Calculated properties

Within PBEsol, Pb5C2Ge3 [R3m] is found to have a formation energy of 0.90 eV per atom.